[Ru(C2H7NO)2(H2O)2]³⁺(aq) ⇌ [Ru(C2H6NO)(C2H7NO)(H2O)2]²⁺(aq) + H⁺(aq) (ligand, in any protonation state: ethanolamine) was studied in ωB97M-V/SMD//B3LYP-D4 with no outer waters and a literature proton hydration energy (remark: this method missed its lab check; the method's mean absolute error on like measurements is 4.1 log units), where its pKa at 25 °C equals -6.4 and its standard Gibbs energy of reaction at 25 °C equals -36.7 kJ/mol.

the solution-phase equilibrium [La(C3H2O4)(H2O)8]⁺ ⇄ [La(C3H2O4)(OH)(H2O)6] + H⁺ + H2O (solvent: water) (ligand, in any protonation state: malonate) was studied in r2SCAN-D4/SMD//B3LYP-D4 with 12 explicit outer waters (remark: the same calculation in ωB97M-V/SMD missed its lab check; the method's mean absolute error on like measurements is 2.6 log units), where its pKa at 25 °C equals 10.3.

Within PBE0-D3(BJ)/SMD//B3LYP-D4 with 12 explicit outer waters, the conversion of aqueous [Zr(C4H4O6)(H2O)6]²⁺ to [Zr(C4H4O6)(OH)(H2O)4]⁺ and H⁺ accompanied by loss of one H2O (ligand, in any protonation state: L-tartrate) (remark: the same calculation in ωB97M-V/SMD missed its lab check; the method's mean absolute error on like measurements is 2.2 log units) is found to have a pKa at 25 °C of 2.5.

Within r2SCAN-D4/SMD//B3LYP-D4 with no outer waters and a literature proton hydration energy, the acid dissociation [Cd(H3SiO4)(H2O)5]⁺ ⇌ [Cd(H3SiO4)(OH)(H2O)4] + H⁺ in water (ligand, in any protonation state: silicate) (remark: the same calculation in ωB97M-V/SMD missed its lab check; the method's mean absolute error on like measurements is 4.0 log units) is found to have a pKa at 25 °C of 10.7.

the aqueous equilibrium [Pb(C2H7NO)(H2O)4]²⁺ ⇌ [Pb(C2H7NO)(OH)]⁺ + 3 H2O + H⁺ (ligand, in any protonation state: ethanolamine) was studied in DLPNO-CCSD(T)/CBS//B3LYP-D4 plus ωB97M-V/SMD solvation with no outer waters and a literature proton hydration energy (remark: the same calculation in ωB97M-V/SMD missed its lab check; the method's mean absolute error on like measurements is 4.4 log units), where its pKa at 25 °C equals 4.1.

the aqueous equilibrium [Mg(C2H7O7P2)(H2O)4]⁺ ⇌ [Mg(C2H6O7P2)(H2O)4] + H⁺ (ligand, in any protonation state: 1-hydroxyethane-1,1-diphosphonate) was studied in PBE0-D3(BJ)/SMD//B3LYP-D4 with no outer waters and a literature proton hydration energy (remark: the same calculation in ωB97M-V/SMD missed its lab check; the method's mean absolute error on like measurements is 4.1 log units), where its pKa at 25 °C equals 0.8.

Within r2SCAN-D4/SMD//B3LYP-D4 with no outer waters and a literature proton hydration energy, the conversion of aqueous [Bi(HSO4)(H2O)7]²⁺ to [Bi(SO4)(H2O)6]⁺ and H⁺ accompanied by loss of one H2O (ligand, in any protonation state: sulfate) (remark: the same calculation in ωB97M-V/SMD missed its lab check; the method's mean absolute error on like measurements is 4.0 log units) is found to have a pKa at 25 °C of -5.2.

Within r2SCAN-D4/SMD//B3LYP-D4 with 12 explicit outer waters, the aqueous equilibrium [Co(C4H4O6)(H2O)4]⁺ ⇌ [Co(C4H3O6)(H2O)3] + H2O + H⁺ (ligand, in any protonation state: L-tartrate) (remark: the same calculation in ωB97M-V/SMD missed its lab check; the method's mean absolute error on like measurements is 2.6 log units) is found to have a pKa at 25 °C of 0.7.

the aqueous equilibrium [Ce(C6H4O2)2(H2O)4]⁻ ⇌ [Ce(C6H4O2)2(OH)(H2O)]²⁻ + 2 H2O + H⁺ (ligand, in any protonation state: catecholate) was studied in ωB97M-V/SMD//B3LYP-D4 with no outer waters and a literature proton hydration energy (remark: this method missed its lab check; the method's mean absolute error on like measurements is 4.1 log units), where its pKa at 25 °C equals 11.5 and its standard Gibbs energy of reaction at 25 °C equals 65.9 kJ/mol.

the aqueous acid–base equilibrium [As(C4H4O6)(OH)] ⇌ H⁺ + [As(C4H3O6)(OH)]⁻ (ligand, in any protonation state: L-tartrate) was studied in PBE0-D3(BJ)/SMD//B3LYP-D4 with 12 explicit outer waters (remark: the same calculation in ωB97M-V/SMD missed its lab check; the method's mean absolute error on like measurements is 2.2 log units), where its pKa at 25 °C equals 3.5.

Within ωB97M-V/SMD//B3LYP-D4 with no outer waters and a literature proton hydration energy, the aqueous acid–base equilibrium [Sn(C3H2O4)(OH)2(H2O)2] ⇌ H⁺ + [Sn(C3H2O4)(OH)3(H2O)]⁻ (ligand, in any protonation state: malonate) (remark: this method missed its lab check; the method's mean absolute error on like measurements is 4.1 log units) is found to have a pKa at 25 °C of -1.4 and a standard Gibbs energy of reaction at 25 °C of -8.2 kJ/mol.

the acid dissociation [B(C3H3O4)(OH)2(H2O)] ⇌ [B(C3H2O4)(OH)2]⁻ + H2O + H⁺ in aqueous solution (ligand, in any protonation state: malonate) was studied in ωB97M-V/SMD//B3LYP-D4 with 12 explicit outer waters plus a DLPNO-CCSD(T) correction found without them (remark: the same calculation in ωB97M-V/SMD missed its lab check; the method's mean absolute error on like measurements is 1.9 log units), where its pKa at 25 °C equals -3.3.

Within r2SCAN-D4/SMD//B3LYP-D4 with no outer waters and a literature proton hydration energy, the aqueous equilibrium [Zn(C3H4N2)2(H2O)4]²⁺ ⇌ [Zn(C3H4N2)2(OH)(H2O)2]⁺ + H2O + H⁺ (ligand, in any protonation state: pyrazole) (remark: the same calculation in ωB97M-V/SMD missed its lab check; the method's mean absolute error on like measurements is 4.0 log units) is found to have a pKa at 25 °C of 8.1.

the aqueous equilibrium [Bi(C2H8NO)(OH)(H2O)5]³⁺ ⇌ [Bi(C2H7NO)(OH)(H2O)3]²⁺ + 2 H2O + H⁺ (ligand, in any protonation state: ethanolamine) was studied in PBE0-D3(BJ)/SMD//B3LYP-D4 with 12 explicit outer waters (remark: the same calculation in ωB97M-V/SMD missed its lab check; the method's mean absolute error on like measurements is 2.2 log units), where its pKa at 25 °C equals 1.1.

Within ωB97M-V/C-PCM//B3LYP-D4 with no outer waters and a literature proton hydration energy, the acid dissociation [Cu(NO3)(H2O)5]⁺ ⇌ [Cu(NO3)(OH)(H2O)4] + H⁺ in water (ligand, in any protonation state: nitrate) (remark: the same calculation in ωB97M-V/SMD missed its lab check) is found to have a pKa at 25 °C of 4.6.

the acid dissociation [Pb(C4H5O6)(H2O)4]⁺ ⇌ [Pb(C4H4O6)(H2O)] + 3 H2O + H⁺ in water (ligand, in any protonation state: L-tartrate) was studied in LC-ωPBE-D3(BJ)/SMD//B3LYP-D4 with no outer waters and a literature proton hydration energy (remark: the same calculation in ωB97M-V/SMD missed its lab check; the method's mean absolute error on like measurements is 4.1 log units), where its pKa at 25 °C equals -2.5.

Within ωB97M-V/SMD//B3LYP-D4 with no outer waters and a literature proton hydration energy, the aqueous acid–base equilibrium [Mn(C2O4)(H2O)4] ⇌ H⁺ + [Mn(C2O4)(OH)(H2O)3]⁻ (ligand, in any protonation state: oxalate) (remark: this method missed its lab check; the method's mean absolute error on like measurements is 4.1 log units) is found to have a pKa at 25 °C of 11.4 and a standard Gibbs energy of reaction at 25 °C of 64.9 kJ/mol.

Within ωB97M-V/C-PCM//B3LYP-D4 with no outer waters and a literature proton hydration energy, [In(C3H4N2)2(H2O)4]³⁺(aq) ⇌ [In(C3H4N2)2(OH)(H2O)3]²⁺(aq) + H⁺(aq) (ligand, in any protonation state: imidazole) (remark: the same calculation in ωB97M-V/SMD missed its lab check) is found to have a pKa at 25 °C of -6.9.

[TeO(HO2)2(OH)3]⁻ = [TeO2(HO2)2(OH)2]²⁻ + H⁺ (aqueous) (ligand, in any protonation state: peroxide) was studied in ωB97M-V/C-PCM//B3LYP-D4 with no outer waters and a literature proton hydration energy (remark: the same calculation in ωB97M-V/SMD missed its lab check), where its pKa at 25 °C equals 11.7.

Within r2SCAN-D4/SMD//B3LYP-D4 with 12 explicit outer waters, the aqueous dissociation step [CeF4(H2O)3]⁻ = [CeF4(OH)(H2O)]²⁻ + H2O + H⁺ (remark: the same calculation in ωB97M-V/SMD missed its lab check; the method's mean absolute error on like measurements is 2.6 log units; Ce's f orbital was held fixed, which can move it by several kJ/mol) is found to have a pKa at 25 °C of 10.4.

Within ωB97M-V/SMD//B3LYP-D4 with 12 explicit outer waters, the aqueous acid–base equilibrium [As(C2O4)(OH)(H2O)] ⇌ H⁺ + [As(C2O4)(OH)2]⁻ (ligand, in any protonation state: oxalate) (remark: this method missed its lab check; the method's mean absolute error on like measurements is 1.6 log units) is found to have a pKa at 25 °C of -2.2 and a standard Gibbs energy of reaction at 25 °C of -12.3 kJ/mol.

the aqueous equilibrium [Pb(C6H5O7)(H2O)2]⁻ ⇌ [Pb(C6H4O7)(H2O)]²⁻ + H2O + H⁺ (ligand, in any protonation state: citrate) was studied in PBE0-D3(BJ)/SMD//B3LYP-D4 with 12 explicit outer waters (remark: the same calculation in ωB97M-V/SMD missed its lab check; the method's mean absolute error on like measurements is 2.2 log units), where its pKa at 25 °C equals 5.9.

Within ωB97M-V/SMD//B3LYP-D4 with no outer waters and a literature proton hydration energy, the aqueous equilibrium [Sn(C6H4O2)(OH)2(H2O)2] ⇌ [Sn(C6H4O2)(OH)3(H2O)]⁻ + H⁺ (ligand, in any protonation state: catecholate) (remark: this method missed its lab check; the method's mean absolute error on like measurements is 4.1 log units) is found to have a pKa at 25 °C of 0.8 and a standard Gibbs energy of reaction at 25 °C of 4.8 kJ/mol.

the acid dissociation [Zr(C2H4NO2)2(OH)2(H2O)2] ⇌ [Zr(C2H4NO2)2(OH)3]⁻ + H2O + H⁺ in aqueous solution (ligand, in any protonation state: glycinate) was studied in r2SCAN-D4/SMD//B3LYP-D4 with 12 explicit outer waters (remark: the same calculation in ωB97M-V/SMD missed its lab check; the method's mean absolute error on like measurements is 2.6 log units), where its pKa at 25 °C equals 5.3.